First-principles data

compound, symmetry, system, method, remark, result
elementary step SiN(CH3)2* → N(CH3)2* + Si* on the Si-terminated (110) surface of Mo5Si3, -, -, harmonic transition-state theory on rev-vdW-DF2, this method missed its lab check on barriers, "log10 of the forward rate constant in s⁻¹ at 200 °C 0.4; log10 of the forward rate constant in s⁻¹ at 300 °C 2.3; log10 of the forward rate constant in s⁻¹ at 400 °C 3.7; log10 of the reverse rate constant in s⁻¹ at 300 °C, per site at unit coverages 3.8"
amorphous In-Ga mixed oxide with a molar In-to-Ga ratio of 2:1, -, "O atom (bonded to 3 In and 1 Ga; 3.15 Å from the defect) at interstitial H (charge +1; as a hydroxyl; nearest metals Ga at 2.4 Å, In at 2.4 Å, Ga at 2.6 Å, Ga at 2.6 Å and In at 2.8 Å)", r²SCAN, such values missed their lab check; a learned potential made the glass; includes a lasting rearrangement of the glass, ¹⁷O quadrupole coupling C_Q (eQV_zz/h) -3.35 MHz; quadrupole asymmetry parameter η 0.87
Ta(CH3)2Cl(ads) → Ta(CH3)Cl(ads) + CH3(ads) on TaSi2(10-12) with Si termination, -, -, harmonic transition-state theory on optB88-vdW//rev-vdW-DF2, the same calculation in rev-vdW-DF2 missed its lab check on barriers, "log10 of the reverse rate constant in s⁻¹ at 300 °C, per site at unit coverages 3.1"
amorphous SiO2 with 4.1 OH per nm², -, "phenol adsorbed, 1.45 nm² cell", r2SCAN+rVV10, one patch of a glass that a learned potential made; the reference surface relaxed to a lower form; the slab has a lower form, minimum H(molecule)–O(surface) distance 1.74 angstrom; minimum O(molecule)–H(surface) distance 1.79 angstrom; Bader charge of the adsorbate 0.03 e
diffusion of the Mo self-interstitial in bulk C11b MoSi2, -, -, PBEsol, not checked against measurements, migration barrier Em 1.23 eV
gas-phase reaction Ru(iPr-amd)2(CO)2 → Ru(iPr-amd)(CO)2 + iPr-amd, -, "iPr-amd: N,N'-diisopropylacetamidinato", a collision-limit estimate on r2SCAN-D4//PBE0-D3(BJ), not checked against measurements, log10 of the upper limit to the high-pressure-limit rate constant (s⁻¹) at 200 °C -10.3; log10 of the upper limit to the high-pressure-limit rate constant (s⁻¹) at 300 °C -4.5; log10 of the upper limit to the high-pressure-limit rate constant (s⁻¹) at 400 °C -0.3
aqueous-phase H3PO4 attack cleaving the Zr–N linkage of the Zr(OH)3-NH2 cluster representing an oxidized zirconium nitride surface, -, "pathway other than the lowest located, new ligand first coordinates at the metal center, 3 additional waters treated explicitly, 1 molar etchant", ωB97M-V/C-PCM//B3LYP-D4, "this method missed its lab check; rough, as a constrained structure stands in for a saddle; the metal has fewer neighbors than in many solids, so may react far more easily than its film; the metal may hold too few waters; ωB97M-V's barriers on metals are below measured ones", Gibbs energy of activation at 25 °C taken as the largest increase from the reactants or any preceding minimum 63.8 kJ mol⁻¹
amorphous Al2O3 film surface with an areal OH density of 7.2/nm², -, "reaction [C6H5N]H* + AlMe2(OiPr) → [C6H5N]AlMe(OiPr)* + CH4 (AlMe2(OiPr) = isopropoxodimethylaluminium) at a full inhibitor layer of aniline (bound by aniline + OH* → C6H6N* + H2O; 4.5 per nm²), less one molecule per cell,, supercell area 1.11 nm², p_gas = 10 Pa", transition-state theory on rev-vdW-DF2//r2SCAN+rVV10, not checked against measurements; one patch of a glass that a learned potential made; the slab has a lower form; with estimated vibrations, log10 of the forward rate constant from the adsorbed state (s⁻¹) at 250 °C 4.1
WF6 adsorbed on bare β-Ga2O3(010), -, "coverage 0.73 per nm², reacted: split into WF5 (on Ga and O) and F (on Ga), 1 W-F bond opened", ωB97M-V//r2SCAN+rVV10, "not checked against measurements; the surface is metastable, as it has a lower form; other products may be lower", energy change on reactive adsorption of the gas-phase molecule (negative if exothermic) -3.57 eV
TiSi (titanium monosilicide), Pnma, Al incorporated on the Si sublattice, RPBE, not checked against measurements, defect formation energy relative to the lowest-energy Al site at the Ti-rich limit where a native defect becomes spontaneous 0.00 eV; defect formation energy relative to the lowest-energy Al site at the Si-rich limit where a native defect becomes spontaneous 1.95 eV; relative formation energy of Al (most stable site = 0) at chemical potentials midway between the two limits 0.00 eV
adsorbate-free Al(111), -, "Hf atom (bonded to 4 Cl, and to 3 Al of the surface) of intact adsorbed HfCl4, areal coverage of 0.91 per square nanometer", RPBE ΔSCF on r2SCAN+rVV10 geometries, not checked against measurements; less sure for a transition metal in a compound, Hf 4f7/2 BE shift from Hf with 4 bonded Cl neighbors in HfCl4 vapor (WF of the adsorbate-free surface added) -4.18 eV
clean Ni(100) surface after uptake of 12.5 S atoms/nm², -, "reaction S(g) → S(surface), in-plane supercell area: 0.96 nm2", RPBE//r2SCAN+rVV10, "r2SCAN+rVV10 missed its lab check; a rebuilt layer, which a real surface needn't reach; its electronic state is in doubt; this coverage is unstable against its neighbours, or a lower structure was missed", "coverage-averaged reaction energy, 0 → this coverage -4.16 eV"
CuCl2 (001) surface, -, "reaction Cu(THF)2* + 2 Cl* → Cu vacancy + CuCl2(THF)2(g) at a top Cu atom (originally bonded to 4 Cl), in-plane supercell area: 1.67 nm2", RPBE//r2SCAN+rVV10, not checked against measurements; a lower magnetic state may exist; a state may be metastable; its electronic state is in doubt, energy change on desorption of the etch product -0.07 eV
aqueous cleavage of the Si-O bond of Si(OH)3-OH by HF2⁻ with NH4⁺, -, "reactants plus 3 explicit H2O, preformed etchant complex conc. 1 M, associative mechanism", DLPNO-CCSD(T)/CBS//B3LYP-D4 plus ωB97M-V/SMD solvation, this method missed its lab check; the change with temperature is unreliable, log10 of the Eyring rate constant per bond (s⁻¹) at 80 °C and 1 M preassociated etchant 3.0
gaseous RuOF4⁻, -, "doublet, anion of: tetrafluorooxoruthenium", B2GP-PLYP-D3(BJ)//ωB97X-D3(BJ), a ground state's spin is unsure, electronic energy of the quartet relative to the doublet 0.10 eV
gas-phase dissociation SnMe2(vinyl) → SnMe(vinyl) + CH3, -, -, PBE0-D3(BJ)//ωB97X-D3(BJ), not checked against measurements, ΔE_diss(0 K) 1.62 eV
Al(C2H5)2F_ad → Al(C2H5)2_ad + F_ad on Al-terminated γ-TiAl (110), -, -, r2SCAN+rVV10//rev-vdW-DF2, the same calculation in rev-vdW-DF2 missed its lab check; the slab's lower magnetic state isn't used; a reactant or product has no intact minimum, Ea from the adsorbed reactant 0.60 eV; ETS − E(gas-phase reactant) -1.26 eV
wurtzite Al0.75Sc0.25N containing 50 at.% gallium relative to total cations, -, "zero stress, one Ga24Sc12Al12N48 SQS supercell, best unconstrained minimum-energy path found for switching 48 f.u.", LDA, not checked against measurements, "transition-state energy for polarization switching, relative to the initial polar state 89.2 meV per formula unit"
amorphous organosilicate dielectric (SiCOH) averaging 0.67 methyl groups per silicon atom (simulated as Si27C18O45H54), -, "reaction Si-O + H2 → Si-H + H-O of one molecule with one Si-O bond, site selected as typical, Si–O distance 1.61 Å, first shell of 4 O for the attacked Si and 2 Si for the leaving O, Si–O–Si = 145°", r2SCAN on r2SCAN+rVV10 geometries, the same calculation in r2SCAN+rVV10 missed its lab check on reaction energies; the glass is a bond-switching model, E(product) − E(empty glass) − E(free molecule) 1.39 eV
Si (elemental silicon), -, "Se–vacancy pair, charge +1, spin 1/2, about Cs symmetry, nucleus: Si with 4 Si at 2.36 Å, 3.81 Å from the atom with the most spin", r2SCAN on HSE06 geometries, the isotropic part lacks core polarization, Fermi-contact hyperfine coupling a for silicon-29 -27.5 MHz; axial component b of the ²⁹Si hyperfine tensor (A∥ = a + 2b) -4.79 MHz
an S vacancy with added 2 F near the interface of amorphous SiO2 on monolayer MoS2, -, 1.5 Å into the monolayer MoS2 from interface 1, TASK, one site in one model; a metastable level in HSE06; the same calculation in HSE06 missed its lab check, (+2/+1) charge transition level above the VBM of monolayer MoS2 0.06 eV
dissociation of adsorbed AlHBr into adsorbed AlBr and H on Mo(110), -, -, rev-vdW-DF2, this method puts whole depositions too far uphill; a bond is so stretched that an adsorbate may be little more than its pieces, "reaction energy relative to isolated adsorbed species, without coadsorbate interactions -0.22 eV"
surface reaction CoH* → Co* + H* on the Al/Co-terminated CoAl(110) surface, -, -, RPBE//rev-vdW-DF2, this method puts whole depositions too far uphill; may include the slab's own magnetism; the program warned about an electronic state, "reaction energy relative to isolated adsorbed species, without coadsorbate interactions -0.46 eV"
MgCl2 (10-14) surface, -, "top Mg atom (originally bonded to 5 Cl) carrying 1 PEt3, in-plane supercell area: 1.56 nm2", r2SCAN+rVV10, -, Bader atomic charge of Mg 1.72 e; overall QTAIM (Bader) charge of the ligands 0.04 e; outward displacement of the Mg atom 0.29 angstrom; minimum bond length of the Mg atom to the surface 2.44 angstrom; number of bonds anchoring the magnesium atom to the surface that remain 5